compound & symmetry & system & theory & remark & formation energy E_f [eV] \\
\hline
tetragonal Cd₂HgTe₃ (cadmium mercury telluride) & P4̄m2 & V_Cd[0] (site 2 of 3), 24-atom cell, from the pure elements & GGA-PBEsol & - & 2.28 \\
tetragonal intermetallic CrPd₁₂Sn₃ & P4/mmm & V_Sn[0] (site 2 of 2), 32-atom cell, from the pure elements & r²SCAN & - & 3.19 \\
monoclinic Y₆ScInN₈ (yttrium scandium indium nitride) & P2/m & V_Y[0] (site 4 of 4), 32-atom cell, from the pure elements & MACE-MPA-0 (machine-learned potential) & - & 7.34 \\
orthorhombic In₅Al₂N₂P₅ & Imm2 & Hᵢ[0], 28-atom cell, from the pure elements & HSE & doubtful: it includes the strain energy of another functional's geometry & 1.76 \\
tetragonal intermetallic Ir₂CoNiAl₄ & P4/mmm & Al_Ni[0], 32-atom cell, from the pure elements & HSE & doubtful: it includes the strain energy of another functional's geometry & 1.73 \\
hexagonal TaNbW₂S₈ (tantalum niobium tungsten sulfide) & P6̄m2 & V_Ta[0], 48-atom cell, from the pure elements & r²SCAN & doubtful: it includes the strain energy of another functional's geometry & 5.64 \\
tetragonal CsMnF₄ (cesium manganese fluoride) & P4/n & V_Mn[0], 24-atom cell, from the pure elements & LDA & doubtful: it includes the strain energy of another functional's geometry & 7.44 \\
trigonal BaLaPd₂As₂ (barium lanthanum palladium arsenide) & P3̄m1 & Pd_As[0], 24-atom cell, from the pure elements & HSE & doubtful: it includes the strain energy of another functional's geometry & 2.15 \\
Zr4Ag & I4/mmm & neutral Zr-on-Ag antisite, 25-atom cell, Zr-rich & HSE & doubtful: it includes the strain energy of another functional's geometry & 1.60 \\
orthorhombic intermetallic WMoRu₅Co & Amm2 & W_Co[0], 32-atom cell, from the pure elements & GGA-PBEsol & - & 0.88 \\
orthorhombic intermetallic PtPdAg₁₄ & Amm2 & V_Ag[0] (site 5 of 7), 32-atom cell, from the pure elements & N12 & doubtful: it includes the strain energy of another functional's geometry & 1.40 \\
monoclinic intermetallic Ti₅InBi₂ & C2/c & In_Bi[0], 32-atom cell, from the pure elements & r²SCAN+SOC & doubtful: it includes the strain energy of another functional's geometry & 0.06 \\
monoclinic HfTa₅C₅ (hafnium tantalum carbide) & C2/m & Bᵢ[0], 33-atom cell, from the pure elements & r²SCAN & - & -1.28 \\
trigonal CsAgZrF₆ (cesium silver zirconium fluoride) & P312 & Oᵢ[0], 27-atom cell, from the pure elements & LDA & doubtful: it includes the strain energy of another functional's geometry & 1.44 \\
orthorhombic Sc₇AlN₈ (scandium aluminum nitride) & Pmmm & V_Sc[0] (site 4 of 4), 32-atom cell, from the pure elements & AM05 & doubtful: it includes the strain energy of another functional's geometry & 9.49 \\
YScSe2 & R3m & neutral H interstitial, 28-atom cell, from the pure elements & GGA-PBEsol & - & -0.64 \\
tetragonal Ru₂GaP (ruthenium gallium phosphide) & P4/mmm & V_Ga[0], 32-atom cell, from the pure elements & HSE & doubtful: it includes the strain energy of another functional's geometry & 1.78 \\
tetragonal MgHgS₂ (magnesium mercury sulfide) & I4̄2d & Sᵢ[0], 40-atom cell, from the pure elements & r²SCAN+D3(BJ) & - & 1.04 \\
orthorhombic intermetallic Ag₃GaAl₂ & Pmmn & Hᵢ[0], 24-atom cell, from the pure elements & r²SCAN+D3(BJ)-ATM+SOC & doubtful: it includes the strain energy of another functional's geometry & 0.82 \\
TiVAl2 & P4/mmm & neutral Al vacancy, 36-atom cell, from the pure elements & rev-vdW-DF2 & doubtful: it includes the strain energy of another functional's geometry & 2.83 \\
monoclinic intermetallic Pt₂NiAgCu₈ & P2/m & V_Cu[0] (site 3 of 5), 24-atom cell, from the pure elements & HSE & doubtful: it includes the strain energy of another functional's geometry & 1.44 \\
cubic Ru₂GeSi & Fm3̄m & Ge_Ru[0], 32-atom cell, from the pure elements & r²SCAN & - & 4.74 \\
Hf3Ti7Ga3Sb3 & P-62m & neutral Ga-on-Sb antisite, 32-atom cell, from the pure elements & PET-OMat-S (machine-learned potential) & - & 0.32 \\
tetragonal intermetallic PdCuAl₂ & P4/mmm & V_Pd[0], 32-atom cell, from the pure elements & optB88-vdW & doubtful: it includes the strain energy of another functional's geometry & 1.24 \\
Al & P31m & neutral Al vacancy (site 3 of 4), 54-atom cell, from the pure elements & PET-MAD-S 1.6 (machine-learned potential) & - & 0.59 \\
rhombohedral Mg₂Cd₂Zn₃O₇ (magnesium cadmium zinc oxide) & R3m & V_Cd[0] (site 2 of 2), 42-atom cell, from the pure elements & r²SCAN & doubtful & 5.04 \\
orthorhombic InGaN₂ (indium gallium nitride) & Amm2 & V_N[0] (site 4 of 5), 32-atom cell, from the pure elements & LDA & doubtful: it includes the strain energy of another functional's geometry & 3.22 \\
tetragonal intermetallic PtPd₁₂Bi₃ & P4/mmm & Pt_Bi[0] (site 2 of 2), 32-atom cell, from the pure elements & r²SCAN & - & 1.03 \\
Pd3SbO8 & R-3m & neutral O interstitial, 24-atom cell, from the pure elements & MACE-MPA-0 (machine-learned potential) & - & 1.27 \\
orthorhombic In₇N₂PAs₄ & Imm2 & P_In[0] (site 5 of 7), 28-atom cell, from the pure elements & LDA & doubtful: it includes the strain energy of another functional's geometry & 0.44 \\
rhombohedral Sc₈C₃Se₃O & R3̄m & Scᵢ[0], 30-atom cell, from the pure elements & GGA-PBEsol & - & 2.36 \\
rhombohedral Na₂LiScCl₆ (sodium lithium scandium chloride) & R3 & V_Cl[0] (site 2 of 2), 40-atom cell, from the pure elements & GGA-PBEsol & - & 4.12 \\